Crystal & Space group & System & Method & Remark & net magnetization [μ_B/atom] \\
\hline
NiCsBr3 & P63/mmc, no. 194 & - & DFT (r2SCAN) & - & 0.4 \\
Cr4HfSe8 & P-3m1 & - & DFT (LDA) & - & 0.8 \\
V3TiSSe7 & Pm, no. 6 & with the lattice vectors of TiMo3SSe7 & HSE06+D3(BJ) & - & 0.2 \\
Co2NiIr2Al5 & P1 & Cm order & SOGGA11 & - & 0.1 \\
Ta2Ag9Ni & P4/mmm & - & DFT (PBEsol) & doubtful & 0.2 \\
GaNi6Mn & P-6m2, no. 187 & - & DFT (r2SCAN) & - & 0.8 \\
FeAlNa2O4 & P2/m, no. 10 & - & mTASK & - & 0.0 \\
CdCrO6I & P-31c, no. 163 & - & hybrid DFT (HSE06) & - & 0.3 \\